AlCl adsorbed on Al/Rh-terminated RhAl(110) precovered with 5.9 Al(CH3) per nm², 1.01 nm² cell by rev-vdW-DF2 → shortest Al–Rh bond length between adsorbate and surface 2.40 Å, shortest bond from adsorbate Al to surface Al 2.76 Å, aluminum–chlorine bond length in the adsorbate 2.18 Å